Computed values

crystal & symmetry & system & theory & remark & result \\
\hline
TiWB₂ & #38 & (110) slab, 4.4 Å film & HSE06 & - & density of states within about 0.2 eV of the Fermi energy 0.318 states/eV per atom \\
Cu₅Ge & #65 & - & HSE06 & - & density of states within about 0.2 eV of the Fermi energy 0.246 states/eV per atom \\
Ti₄In & #71 & (010) slab, 7.8 Å film & BLYP & - & density of states within about 0.2 eV of the Fermi energy 1.870 states/eV per atom \\
CsRbO₂Cl & #8 & (010) slab, 7.3 Å film & HSE06 & doubtful: the cells may differ in a second way, such as a distortion that only some of them made, so their differences needn't come from the stated change & density of states within about 0.2 eV of the Fermi energy 0.693 states/eV per atom \\
V₂Ru & #164 & (11-20) slab, 10.3 Å film & r2SCAN & - & density of states within about 0.2 eV of the Fermi energy 1.014 states/eV per atom \\
tin sesquiselenide (Sn₂Se₃) & #164 & - & LDA & - & density of states within about 0.2 eV of the Fermi energy 0.392 states/eV per atom \\
Co₃Pt & #139 & (100) slab, 7.2 Å film & HSEsol & doubtful: the cells may be in different spin or electronic states, so their differences needn't come from the stated change & density of states within about 0.2 eV of the Fermi energy 0.236 states/eV per atom; spin polarization near the Fermi level -29.93 %; largest local spin magnetic moment μ_spin 2.271 μ_B \\
LaPdZnGa2 & I-4m2 & (100) surface, 8.7 Å film & r2SCAN & - & density of states within about 0.2 eV of the Fermi energy 0.503 states/eV per atom \\
BaNi₃ & #194 & (10-10) slab, 10.6 Å film & HSE06 & - & density of states within about 0.2 eV of the Fermi energy 0.413 states/eV per atom \\
Co₂Ni₈Zn & #12 & (100) slab, 6.1 Å film & PBEsol & - & density of states within about 0.2 eV of the Fermi energy 1.395 states/eV per atom; spin polarization near the Fermi level -73.81 %; largest local spin magnetic moment μ_spin 2.003 μ_B \\
ZrAgAl & - & (100) film, about 11 Å thick, with Pd for the outermost Ag & LDA & - & density of states within about 0.2 eV of the Fermi energy 0.758 states/eV per atom \\
Ti2NbSb & P4/mmm & (110) surface, 12.2 Å film & HSE06 & - & density of states within about 0.2 eV of the Fermi energy 0.575 states/eV per atom \\
TiTaMoCo & #216 & (110) slab, 6.5 Å film & r2SCAN & doubtful & density of states within about 0.2 eV of the Fermi energy 0.969 states/eV per atom \\
CmAs & #225 & (001) slab, 8.7 Å film & LDA & - & density of states within about 0.2 eV of the Fermi energy 0.178 states/eV per atom; spin polarization near the Fermi level 27.55 %; largest local spin magnetic moment μ_spin 6.648 μ_B \\
MgFeRhPt & #216 & (110) slab, 6.4 Å film & HSE06 & - & density of states within about 0.2 eV of the Fermi energy 0.374 states/eV per atom; spin polarization near the Fermi level -38.34 %; largest local spin magnetic moment μ_spin 3.712 μ_B \\
Ag₃Cu₇ & #123 & (101) slab, 11.2 Å film & r2SCAN & - & density of states within about 0.2 eV of the Fermi energy 0.256 states/eV per atom \\
CaMgLa₂ & #99 & - & LDA & - & density of states within about 0.2 eV of the Fermi energy 1.159 states/eV per atom; Fermi-surface average of vF 2.972 10⁵ m/s \\
MgTaIr₂ & #123 & - & vdW-DF3-opt1 & - & density of states within about 0.2 eV of the Fermi energy 0.604 states/eV per atom; Fermi-surface average of vF 5.447 10⁵ m/s \\
TiRuRhZn & - & (110) film, about 8 Å thick, with Ni for the outermost Rh & mBEEF & doubtful & density of states within about 0.2 eV of the Fermi energy 0.597 states/eV per atom \\
V5Ir & Cmmm & (010) surface, 12.5 Å film & vdW-DF2 & - & density of states within about 0.2 eV of the Fermi energy 1.111 states/eV per atom \\
TiNb₃CN₃ & #160 & (11-20) slab, 6.2 Å film & PBEsol & - & density of states within about 0.2 eV of the Fermi energy 0.542 states/eV per atom \\
Pd₅Au₄Ag₂ & #2 & (100) slab, 14.3 Å film & HSE06 & - & density of states within about 0.2 eV of the Fermi energy 0.232 states/eV per atom \\
HfCo₆Zn₅ & - & (010)-cut slab, about 12 Å thick ({110} on the underlying cubic axes), with Hg for the outermost Zn & HSE06 & - & density of states within about 0.2 eV of the Fermi energy 0.334 states/eV per atom; spin polarization near the Fermi level -0.42 %; largest local spin magnetic moment μ_spin 1.895 μ_B \\
MgZr2Pt & P4mm & (110) surface, 11.7 Å film & PBEsol & - & density of states within about 0.2 eV of the Fermi energy 0.733 states/eV per atom \\
Mg₅Bi & #155 & (10-10) slab, 4.8 Å film & r²SCAN+D3(BJ)-ATM & doubtful & density of states within about 0.2 eV of the Fermi energy 0.347 states/eV per atom \\
tellurium (Te) & #221 & (110) slab, 8.9 Å film & PBEsol & - & density of states within about 0.2 eV of the Fermi energy 0.727 states/eV per atom \\
MoPd₂ & #166 & (0001) slab, 20.2 Å film & LDA (VWN) & - & density of states within about 0.2 eV of the Fermi energy 1.103 states/eV per atom \\
BaAgZn₂ & #166 & - & MS-PBEl & - & density of states within about 0.2 eV of the Fermi energy 0.625 states/eV per atom; Fermi-surface average of vF 5.344 10⁵ m/s \\
ordered Ta₀.₅Nb₀.₅W₀.₅Mo₀.₅ & #216 & (110) slab, 9.1 Å film & rMS-RPBEl & - & density of states within about 0.2 eV of the Fermi energy 0.877 states/eV per atom \\
TaPt₂ & #71 & (010) slab, 9.8 Å film & MVS & - & density of states within about 0.2 eV of the Fermi energy 0.699 states/eV per atom \\
Ca5LaN4 & C2/m & (100) surface, 7.6 Å film & v2-sregTM & - & density of states within about 0.2 eV of the Fermi energy 0.522 states/eV per atom \\
ScZrSnC & #187 & (11-20) slab, 8.3 Å film & r2SCAN & - & density of states within about 0.2 eV of the Fermi energy 0.562 states/eV per atom \\